Relaxed structures from a DFT study of Ti substituting for W at the (103)[010] symmetric tilt grain boundary in C11b WSi2

They can include metastable forms and reference structures, such as a clean host or a free molecule. Learned potentials proposed many of the starting structures, and made any amorphous part.

A periodic cell (Si140TiW69), relaxed in r2SCAN with the first 15 atoms held:
210
Lattice="8.029 -6.1993 0 8.029 6.1993 0 0 0 28.3494" pbc="T T T"
Si 8.029 -5.702 0
W 6.423 -3.681 0
W 9.635 -3.681 0
Si 4.817 -1.635 0
Si 8.029 -1.635 0
Si 11.241 -1.635 0
Si 3.212 0.497 0
Si 6.423 0.497 0
Si 9.635 0.497 0
Si 12.846 0.497 0
W 4.817 2.518 0
W 8.029 2.518 0
W 11.241 2.518 0
Si 6.423 4.564 0
Si 9.635 4.564 0
Si 8.03 -4.108 2.031
Si 3.212 -2.025 2.029
Si 6.424 -2.025 2.029
Si 9.635 -2.025 2.029
Si 12.847 -2.025 2.029
W 1.607 0.03 2.046
W 4.818 0.03 2.045
W 8.03 0.029 2.047
W 11.241 0.03 2.045
W 14.453 0.03 2.046
Si 3.212 2.091 2.031
Si 6.424 2.091 2.031
Si 9.635 2.091 2.031
Si 12.847 2.091 2.031
Si 8.03 4.174 2.029
Si 6.423 -4.514 4.069
Si 9.636 -4.515 4.069
W 4.818 -2.455 4.057
W 8.029 -2.455 4.059
W 11.241 -2.455 4.057
Si 3.213 -0.399 4.053
Si 6.424 -0.399 4.054
Si 9.635 -0.399 4.054
Si 12.846 -0.399 4.053
Si 4.819 1.685 4.068
Si 8.03 1.685 4.068
Si 11.241 1.685 4.067
W 6.424 3.744 4.056
W 9.635 3.744 4.057
Si 8.03 5.802 4.053
W 8.029 -4.949 6.084
Si 6.423 -2.886 6.072
Si 9.635 -2.886 6.072
Si 1.606 -0.809 6.089
Si 4.819 -0.809 6.092
Si 8.029 -0.809 6.094
Si 11.239 -0.809 6.092
Si 14.452 -0.809 6.089
W 6.424 1.249 6.083
W 9.635 1.249 6.083
W 3.212 1.25 6.082
W 12.846 1.25 6.082
Si 4.818 3.31 6.069
Si 8.029 3.31 6.07
Si 11.24 3.31 6.069
Si 4.815 -3.304 8.113
Si 8.029 -3.297 8.121
Si 11.243 -3.304 8.113
W 3.211 -1.243 8.099
W 6.425 -1.242 8.112
W 9.633 -1.242 8.113
W 12.847 -1.243 8.099
Si 1.605 0.819 8.093
Si 4.825 0.812 8.102
Si 8.029 0.817 8.101
Si 11.232 0.812 8.103
Si 14.452 0.819 8.093
Si 6.423 2.893 8.116
Si 9.635 2.893 8.116
W 8.029 4.95 8.105
Si 8.029 -5.787 10.123
W 6.424 -3.732 10.125
W 9.634 -3.732 10.125
Si 4.81 -1.675 10.115
Si 8.029 -1.657 10.148
Si 11.248 -1.674 10.115
Si 3.204 0.411 10.12
Si 12.853 0.41 10.12
W 4.814 2.466 10.124
W 8.029 2.451 10.14
W 11.243 2.466 10.124
Si 6.42 4.521 10.113
Si 9.637 4.521 10.113
Si 6.429 0.402 10.172
Si 9.628 0.402 10.172
Si 3.2 -2.088 12.143
Si 12.858 -2.087 12.143
W 1.606 -0.018 12.127
W 4.793 -0.018 12.13
W 11.265 -0.018 12.13
W 14.451 -0.018 12.127
Si 3.203 2.043 12.144
Si 12.854 2.043 12.144
Si 8.029 4.13 12.144
Si 8.028 -4.165 12.15
Si 6.414 -2.076 12.158
Si 9.643 -2.076 12.158
Si 6.425 2.027 12.167
Si 9.632 2.027 12.167
Ti 8.029 -0.027 12.32
Si 8.029 1.758 14.148
Si 6.427 -4.561 14.171
Si 9.631 -4.561 14.172
W 4.798 -2.519 14.178
W 8.029 -2.543 14.175
W 11.259 -2.519 14.178
Si 3.204 -0.474 14.172
Si 6.3 -0.505 14.179
Si 9.758 -0.505 14.18
Si 12.853 -0.474 14.172
Si 4.806 1.658 14.168
Si 11.252 1.658 14.169
W 6.415 3.725 14.18
W 9.642 3.725 14.18
Si 8.029 5.736 14.173
W 8.029 -0.007 16.117
Si 8.029 -4.166 16.194
Si 3.21 -2.075 16.206
Si 6.419 -2.092 16.189
Si 9.638 -2.093 16.189
Si 12.847 -2.075 16.206
W 1.611 -0.014 16.222
W 4.824 -0.018 16.211
W 11.235 -0.018 16.211
W 14.447 -0.014 16.222
Si 3.213 2.036 16.201
Si 6.422 2.049 16.188
Si 9.636 2.049 16.188
Si 12.844 2.036 16.201
Si 8.029 4.135 16.204
Si 8.029 -5.785 18.223
W 6.426 -3.725 18.224
W 9.631 -3.725 18.224
Si 4.816 -1.672 18.235
Si 8.029 -1.663 18.223
Si 11.242 -1.672 18.235
Si 3.205 0.417 18.227
Si 6.428 0.404 18.199
Si 9.629 0.404 18.198
Si 12.852 0.417 18.227
W 4.818 2.466 18.221
W 8.029 2.458 18.212
W 11.239 2.467 18.221
Si 6.422 4.527 18.238
Si 9.635 4.527 18.238
Si 4.817 -3.298 20.236
Si 8.029 -3.297 20.236
Si 11.241 -3.298 20.236
W 3.212 -1.238 20.247
W 6.425 -1.236 20.238
W 9.633 -1.236 20.238
W 12.845 -1.238 20.247
Si 6.424 2.901 20.235
Si 9.633 2.901 20.235
W 8.029 4.96 20.247
Si 1.605 0.822 20.258
Si 4.821 0.82 20.253
Si 8.029 0.823 20.251
Si 11.237 0.82 20.253
Si 14.452 0.823 20.258
W 8.029 -4.944 22.267
Si 6.423 -2.883 22.28
Si 9.634 -2.883 22.28
Si 1.605 -0.804 22.262
Si 4.818 -0.804 22.26
Si 8.029 -0.804 22.258
Si 11.24 -0.804 22.26
Si 14.452 -0.804 22.262
W 3.212 1.255 22.266
W 6.423 1.254 22.264
W 9.634 1.254 22.265
W 12.845 1.255 22.266
Si 4.817 3.316 22.281
Si 8.029 3.316 22.281
Si 11.24 3.316 22.281
Si 6.423 -4.51 24.283
Si 9.635 -4.51 24.283
W 4.818 -2.451 24.292
W 8.029 -2.451 24.291
W 11.24 -2.451 24.292
Si 3.212 -0.395 24.297
Si 6.423 -0.395 24.297
Si 9.634 -0.395 24.297
Si 12.845 -0.395 24.297
Si 4.817 1.689 24.283
Si 8.029 1.689 24.283
Si 11.24 1.689 24.283
W 6.423 3.748 24.293
W 9.634 3.748 24.293
Si 8.029 5.805 24.298
Si 8.029 -4.106 26.32
Si 3.212 -2.022 26.322
Si 6.423 -2.022 26.322
Si 9.635 -2.022 26.322
Si 12.846 -2.022 26.322
W 1.604 0.032 26.303
W 4.816 0.032 26.302
W 8.028 0.032 26.303
W 11.239 0.032 26.302
W 14.451 0.032 26.303
Si 3.211 2.094 26.32
Si 6.423 2.094 26.32
Si 9.635 2.094 26.32
Si 12.846 2.094 26.319
Si 8.029 4.177 26.322

A periodic cell (Si140TiW69), relaxed in r2SCAN with the first 15 atoms held:
210
Lattice="8.029 -6.1993 0 8.029 6.1993 0 0 0 28.3494" pbc="T T T"
Si 8.029 -5.702 0
W 6.423 -3.681 0
W 9.635 -3.681 0
Si 4.817 -1.635 0
Si 8.029 -1.635 0
Si 11.241 -1.635 0
Si 3.212 0.497 0
Si 6.423 0.497 0
Si 9.635 0.497 0
Si 12.846 0.497 0
W 4.817 2.518 0
W 8.029 2.518 0
W 11.241 2.518 0
Si 6.423 4.564 0
Si 9.635 4.564 0
Si 8.029 -4.107 2.029
Si 3.212 -2.025 2.027
Si 6.423 -2.025 2.027
Si 9.635 -2.025 2.027
Si 12.846 -2.025 2.027
W 1.605 0.031 2.042
W 4.817 0.031 2.041
W 8.028 0.031 2.041
W 11.24 0.031 2.042
W 14.452 0.031 2.041
Si 3.212 2.093 2.029
Si 6.423 2.093 2.029
Si 9.635 2.093 2.029
Si 12.846 2.092 2.029
Si 8.029 4.175 2.027
Si 3.211 -0.397 4.05
Si 6.423 -0.397 4.05
Si 9.635 -0.397 4.05
Si 12.846 -0.397 4.05
Si 8.029 5.802 4.05
Si 6.423 -4.513 4.064
Si 9.635 -4.513 4.064
W 4.817 -2.452 4.051
W 8.029 -2.452 4.051
W 11.241 -2.452 4.052
Si 4.818 1.687 4.064
Si 8.029 1.687 4.064
Si 11.241 1.687 4.064
W 6.423 3.747 4.052
W 9.635 3.747 4.052
W 8.029 -4.946 6.075
Si 6.423 -2.885 6.066
Si 9.634 -2.885 6.066
Si 1.606 -0.806 6.087
Si 4.817 -0.805 6.086
Si 8.029 -0.806 6.086
Si 11.241 -0.805 6.086
Si 14.451 -0.806 6.087
W 3.212 1.254 6.075
W 6.423 1.254 6.075
W 9.634 1.254 6.075
W 12.845 1.254 6.075
Si 4.817 3.314 6.066
Si 8.029 3.315 6.067
Si 11.241 3.314 6.066
Si 4.818 -3.299 8.11
Si 8.029 -3.3 8.11
Si 11.239 -3.299 8.11
W 3.212 -1.239 8.096
W 6.423 -1.237 8.095
W 9.635 -1.237 8.095
W 12.846 -1.239 8.096
Si 1.606 0.822 8.093
Si 4.817 0.82 8.091
Si 8.029 0.82 8.092
Si 11.24 0.821 8.092
Si 14.451 0.822 8.093
Si 6.423 2.901 8.111
Si 9.635 2.901 8.11
W 8.029 4.961 8.096
Si 8.029 -5.778 10.134
W 6.417 -3.732 10.11
W 9.64 -3.732 10.11
Si 4.823 -1.673 10.12
Si 8.028 -1.672 10.112
Si 11.234 -1.673 10.12
Si 3.213 0.414 10.127
Si 6.421 0.412 10.127
Si 9.636 0.412 10.127
Si 12.844 0.414 10.127
W 4.819 2.47 10.119
W 8.029 2.467 10.122
W 11.238 2.47 10.119
Si 6.422 4.532 10.113
Si 9.634 4.532 10.113
Si 3.213 -2.072 12.145
Si 12.844 -2.072 12.145
W 1.606 -0.019 12.133
W 4.813 -0.009 12.131
W 8.028 -0.004 12.13
W 11.244 -0.009 12.133
W 14.451 -0.019 12.132
Si 6.419 2.044 12.149
Si 9.638 2.044 12.15
Si 8.028 4.126 12.145
Si 8.028 -4.136 12.177
Si 6.439 -2.082 12.166
Si 9.618 -2.082 12.166
Si 3.211 2.045 12.152
Si 12.845 2.045 12.152
Si 6.444 -4.527 14.175
Si 9.614 -4.526 14.175
W 4.804 -2.49 14.175
Ti 8.029 -2.49 14.175
W 11.254 -2.49 14.175
Si 3.198 -0.464 14.175
Si 6.442 -0.498 14.175
Si 9.616 -0.498 14.175
Si 12.86 -0.464 14.175
Si 4.821 1.647 14.175
Si 11.237 1.647 14.175
Si 8.029 1.653 14.175
W 6.422 3.704 14.175
W 9.635 3.704 14.175
Si 8.029 5.724 14.175
Si 8.029 -4.136 16.173
Si 3.213 -2.072 16.205
Si 6.44 -2.082 16.184
Si 9.619 -2.082 16.184
Si 12.845 -2.072 16.205
W 1.607 -0.019 16.218
W 4.814 -0.009 16.217
W 8.03 -0.004 16.22
W 11.245 -0.009 16.218
W 14.452 -0.019 16.217
Si 3.212 2.045 16.198
Si 6.42 2.044 16.2
Si 9.638 2.044 16.2
Si 12.846 2.045 16.198
Si 8.029 4.126 16.205
Si 8.029 -5.778 18.216
W 6.418 -3.732 18.239
W 9.641 -3.732 18.239
Si 4.824 -1.673 18.23
Si 8.029 -1.672 18.238
Si 11.234 -1.673 18.23
Si 3.214 0.414 18.222
Si 6.421 0.412 18.222
Si 9.637 0.412 18.222
Si 12.844 0.414 18.223
W 4.82 2.47 18.231
W 8.029 2.467 18.228
W 11.238 2.47 18.231
Si 6.423 4.532 18.237
Si 9.635 4.532 18.237
Si 4.819 -3.299 20.239
Si 8.029 -3.299 20.24
Si 11.24 -3.299 20.239
Si 6.423 2.901 20.239
Si 9.635 2.901 20.239
W 3.212 -1.239 20.254
W 6.423 -1.237 20.255
W 9.635 -1.237 20.255
W 12.846 -1.239 20.254
Si 1.606 0.822 20.257
Si 4.818 0.821 20.258
Si 8.029 0.82 20.257
Si 11.24 0.821 20.258
Si 14.452 0.822 20.257
W 8.029 4.961 20.254
W 8.029 -4.946 22.275
Si 6.423 -2.885 22.284
Si 9.635 -2.885 22.284
Si 1.607 -0.805 22.263
Si 4.818 -0.805 22.264
Si 8.029 -0.806 22.264
Si 11.241 -0.805 22.264
Si 14.452 -0.805 22.263
W 3.212 1.254 22.275
W 6.423 1.254 22.274
W 9.634 1.254 22.274
W 12.845 1.254 22.275
Si 4.817 3.315 22.283
Si 8.029 3.315 22.283
Si 11.241 3.315 22.283
Si 6.423 -4.512 24.285
Si 9.635 -4.512 24.285
W 4.817 -2.452 24.298
W 8.029 -2.452 24.298
W 11.241 -2.452 24.298
Si 3.212 -0.397 24.3
Si 6.423 -0.397 24.3
Si 9.635 -0.397 24.3
Si 12.847 -0.397 24.3
Si 4.818 1.687 24.285
Si 8.029 1.687 24.285
Si 11.241 1.687 24.285
W 6.423 3.747 24.298
W 9.635 3.747 24.298
Si 8.029 5.803 24.3
Si 8.029 -4.107 26.321
Si 3.212 -2.025 26.323
Si 6.424 -2.024 26.323
Si 9.635 -2.024 26.323
Si 12.847 -2.024 26.323
W 1.606 0.031 26.308
W 4.817 0.031 26.308
W 8.029 0.031 26.308
W 11.24 0.031 26.308
W 14.452 0.031 26.308
Si 3.212 2.093 26.32
Si 6.423 2.093 26.32
Si 9.635 2.093 26.321
Si 12.847 2.093 26.32
Si 8.029 4.175 26.323

A slab (Si140TiW69), relaxed in r2SCAN with the first 15 atoms held:
210
Lattice="8.029 -6.1993 0 8.029 6.1993 0 0 0 39.41" pbc="T T F"
Si 8.028 -5.709 20.717
W 6.422 -3.69 20.716
W 9.634 -3.69 20.716
Si 4.816 -1.646 20.717
Si 8.028 -1.646 20.717
Si 11.24 -1.646 20.717
Si 3.211 0.49 20.717
Si 6.422 0.49 20.717
Si 9.634 0.49 20.717
Si 12.845 0.49 20.717
W 4.816 2.509 20.716
W 8.028 2.509 20.716
W 11.24 2.509 20.716
Si 6.422 4.553 20.717
Si 9.634 4.553 20.717
Si 3.217 -0.506 6.494
Si 6.429 -0.506 6.493
Si 9.641 -0.506 6.493
Si 12.852 -0.506 6.493
Si 8.035 5.693 6.493
Si 6.421 -4.492 6.584
Si 9.633 -4.492 6.585
Si 4.815 1.707 6.584
Si 8.027 1.707 6.584
Si 11.238 1.707 6.585
W 4.822 -2.53 6.667
W 8.034 -2.53 6.667
W 11.245 -2.53 6.667
W 6.428 3.669 6.667
W 9.639 3.669 6.667
W 1.608 -0.008 8.548
W 4.819 -0.008 8.548
W 8.031 -0.008 8.548
W 11.242 -0.008 8.548
W 14.454 -0.008 8.548
Si 8.032 -4.15 8.562
Si 3.215 -2.095 8.559
Si 6.426 -2.095 8.559
Si 9.638 -2.095 8.559
Si 12.849 -2.095 8.559
Si 3.214 2.049 8.562
Si 6.426 2.049 8.562
Si 9.637 2.049 8.562
Si 12.849 2.049 8.562
Si 8.032 4.104 8.559
Si 8.031 -5.787 10.57
W 6.425 -3.728 10.617
W 9.637 -3.728 10.617
Si 4.82 -1.664 10.594
Si 8.031 -1.664 10.594
Si 11.243 -1.664 10.594
Si 3.214 0.412 10.57
Si 6.426 0.412 10.57
Si 9.637 0.412 10.57
Si 12.849 0.412 10.57
W 4.819 2.471 10.617
W 8.031 2.471 10.617
W 11.243 2.471 10.617
Si 6.425 4.535 10.594
Si 9.637 4.535 10.594
Si 4.82 -3.305 12.606
Si 8.031 -3.305 12.606
Si 11.243 -3.305 12.606
W 3.214 -1.243 12.619
W 6.425 -1.243 12.619
W 9.637 -1.243 12.619
W 12.848 -1.243 12.619
Si 1.608 0.817 12.619
Si 4.819 0.817 12.619
Si 8.031 0.817 12.619
Si 11.243 0.817 12.619
Si 14.454 0.817 12.619
Si 6.425 2.894 12.606
Si 9.637 2.894 12.606
W 8.031 4.957 12.619
W 8.031 -4.952 14.644
Si 6.425 -2.891 14.649
Si 9.637 -2.891 14.649
Si 1.608 -0.811 14.627
Si 4.819 -0.811 14.627
Si 8.031 -0.811 14.627
Si 11.243 -0.811 14.627
Si 14.454 -0.811 14.627
W 3.213 1.248 14.644
W 6.425 1.248 14.644
W 9.637 1.248 14.644
W 12.848 1.248 14.644
Si 4.819 3.308 14.649
Si 8.031 3.308 14.649
Si 11.242 3.308 14.649
Si 6.425 -4.521 16.651
Si 9.637 -4.521 16.651
W 4.819 -2.46 16.666
W 8.031 -2.46 16.666
W 11.242 -2.46 16.666
Si 3.213 -0.405 16.666
Si 6.425 -0.405 16.666
Si 9.636 -0.405 16.666
Si 12.848 -0.405 16.666
Si 4.819 1.679 16.651
Si 8.031 1.679 16.651
Si 11.242 1.679 16.651
W 6.425 3.74 16.666
W 9.636 3.74 16.666
Si 8.031 5.794 16.666
Si 8.03 -4.114 18.688
Si 3.213 -2.033 18.689
Si 6.425 -2.033 18.689
Si 9.636 -2.033 18.689
Si 12.848 -2.033 18.689
W 1.609 0.023 18.678
W 4.82 0.024 18.677
W 8.032 0.023 18.678
W 11.243 0.024 18.677
W 14.455 0.024 18.678
Si 3.213 2.085 18.687
Si 6.424 2.085 18.687
Si 9.636 2.085 18.687
Si 12.848 2.085 18.687
Si 8.03 4.166 18.689
Si 8.026 -4.116 22.747
Si 3.209 -2.035 22.745
Si 6.42 -2.035 22.745
Si 9.631 -2.035 22.745
Si 12.843 -2.035 22.745
Si 3.209 2.084 22.747
Si 6.42 2.084 22.747
Si 9.632 2.084 22.747
Si 12.844 2.084 22.747
Si 8.026 4.165 22.745
W 1.601 0.023 22.755
W 4.812 0.022 22.754
W 8.024 0.023 22.756
W 11.235 0.023 22.754
W 14.447 0.023 22.756
Si 6.42 -4.52 24.783
Si 9.632 -4.52 24.783
W 4.816 -2.46 24.765
W 8.026 -2.46 24.766
W 11.237 -2.46 24.765
Si 3.21 -0.405 24.767
Si 6.42 -0.405 24.767
Si 9.632 -0.405 24.767
Si 12.843 -0.405 24.767
Si 4.815 1.68 24.784
Si 8.026 1.68 24.784
Si 11.237 1.679 24.784
W 6.42 3.738 24.765
W 9.632 3.738 24.765
Si 8.026 5.795 24.767
W 8.026 -4.951 26.793
Si 6.422 -2.891 26.79
Si 9.631 -2.891 26.79
Si 1.604 -0.817 26.805
Si 4.82 -0.814 26.805
Si 8.026 -0.81 26.804
Si 11.233 -0.814 26.806
Si 14.449 -0.817 26.805
W 3.21 1.247 26.791
W 6.421 1.248 26.794
W 9.632 1.247 26.794
W 12.842 1.247 26.791
Si 4.814 3.307 26.787
Si 8.027 3.307 26.788
Si 11.239 3.307 26.787
Si 4.822 -3.294 28.831
Si 8.027 -3.292 28.843
Si 11.231 -3.294 28.83
W 3.212 -1.24 28.789
W 6.429 -1.232 28.802
W 9.624 -1.232 28.803
W 12.841 -1.24 28.79
Si 1.604 0.825 28.81
Si 4.821 0.821 28.82
Si 8.027 0.827 28.822
Si 11.233 0.821 28.821
Si 14.449 0.825 28.811
Si 6.419 2.899 28.841
Si 9.634 2.898 28.841
W 8.027 4.952 28.798
Si 8.027 -5.806 30.843
W 6.425 -3.72 30.848
W 9.628 -3.72 30.849
Si 4.823 -1.671 30.849
Si 3.213 0.391 30.845
Si 12.842 0.391 30.847
Si 6.409 4.549 30.837
Si 9.646 4.55 30.836
Si 8.026 -1.664 30.895
Si 11.232 -1.671 30.85
Si 6.436 0.407 30.868
Si 9.617 0.406 30.87
W 4.81 2.477 30.856
W 8.027 2.476 30.892
W 11.243 2.478 30.859
W 4.834 -0.052 32.738
W 11.224 -0.052 32.739
W 1.605 -0.032 32.732
W 14.456 -0.032 32.733
Si 9.657 -2.063 32.849
Si 3.181 -2.007 32.837
Si 12.869 -2.01 32.84
Si 8.03 4.227 32.794
Si 8.025 -4.188 32.914
Si 6.385 -2.067 32.854
Ti 8.028 -0.008 32.938
Si 3.2 1.977 32.906
Si 6.334 2.039 32.897
Si 9.72 2.037 32.898
Si 12.862 1.977 32.91
